crystal & symmetry & case & lab value & theory & remark & result \\
\hline
IrRh$_{2}$Pt$_{12}$ & I4/m & at 20 GPa & - & r2SCAN & - & ΔV/V$_{0}$ -5.899 % \\
Fe5Co6In & Immm & +0.8% biaxial strain in the (001) plane & - & PBEsol & - & density of electronic states g(E) within roughly 0.4 eV on either side of the Fermi level 0.822 states/eV per atom; spin polarization around the Fermi energy -57.98 %; maximum site-projected spin moment 2.817 Bohr magnetons; ΔE vs. the undeformed cell 1.655 meV per atom; average in-plane stress (tensile positive) 2.833 GPa \\
wurtzstannite Cu$_{2}$HgGeS$_{4}$ & - & at 12 GPa & Cu2HgGeS4 (high-temperature orthorhombic, Pmn21) at ambient pressure: band gap 1.6 eV & HSE06 & - & computed band gap 1.7 eV \\
ZnSe & P63mc & -2.4% uniaxial strain along [11-20], other dimensions held & unstrained ZnSe (cubic, F-43m): static permittivity 9 (293 K) & PBEsol & doubtful & static dielectric constant ε$_{0}$ 10 \\